Computed values

r2SCAN predicts that tetragonal PdSr₂Zn₇ (P4̄m2) has a CIE L* of 89, an a* (CIELAB colour) of -1, a CIELAB yellow-blue coordinate b* of 10 and a C*_ab of 10. r2SCAN gives SrPtIn (P-62m) a CIE L* of 79, an a* (CIELAB colour) of -4, a CIELAB yellow-blue coordinate b* of 14 and a C*_ab of 14.